r²SCAN+rVV10 predicts that the band of the O-C stretch of CH3 bonded to O (mixed with the Si-O stretch of O bonded to C and Si; 8 modes per cell) on OCH3-terminated α-cristobalite SiO2(101) (4.9 OCH3/nm²) (1.6 nm² cell) (remark: not checked against measurements) has an absolute IR intensity A per cell (E-field perpendicular to the surface) of 560 km/mol.

HSE06 on r²SCAN geometries predicts that an In atom (neighbours O at 2.12, 2.15, 2.17, 2.26 and 2.30 Å; nearest metal Ga at 3.23 Å; 1.9 Å from the defect) at an O vacancy with one H 2.0 Å away (charge 0; as H on metal; the missing O was bonded to 3 In and 1 Zn; the metals nearest to the vacant site are In at 1.9 Å, Ga at 1.9 Å, In at 2.5 Å, In at 3.0 Å and Zn at 3.0 Å) in amorphous In-Ga-Zn oxide (In:Ga:Zn = 4:1:1) (remark: not checked against measurements; a learned potential made the glass; the structure isn't a minimum in HSE06; it may ionize in a larger cell; this method's Ga and In couplings were 30 to 70% too small in two measured radicals; the isotropic part lacks core polarization; this form is never the stable one in HSE06) has an a_iso(¹¹⁵In) of 1320 MHz, a smallest-magnitude principal value of the ¹¹⁵In hyperfine tensor of 1265 MHz, a middle eigenvalue of the In-115 hyperfine matrix (ordered by magnitude) of 1270 MHz and a largest-magnitude eigenvalue of the In-115 hyperfine matrix of 1426 MHz.

r²SCAN+rVV10 predicts that the reaction Si-O + H2 → Si-H + H-O of one molecule with one Si-O bond in non-crystalline La2Si2O7 (at one 1.64 Å bond picked for a low product, with the attacked Si bonded to 4 O, and the leaving O to 1 Si and 2 La at angles of 96° and 108° to the bond) (remark: this method missed its lab check on reaction energies; a learned potential made the glass; other bonds change too; the search is unsure in glasses with a metal) has a product-state energy with the free molecule plus empty glass as the zero of energy (negative = more stable) of 0.36 eV.

r²SCAN+rVV10 gives a gain peak (mostly the symmetric C-H stretch of CH2 bonded to two C) in the infrared difference spectrum (after less before, reacting groups only, field normal to the surface, 20 cm-1 line width) of the step Ru(EtCp)2 → C14H17Ru* + H* (Ru(EtCp)2 dissociates at a C-H bond of an ethyl's CH3) on bare Ir(111) (1.0 nm² cell) (remark: not checked against measurements; the product may have lower forms) an increase in IIR per cell, reported as one line of the same peak amplitude of 4.7 km/mol.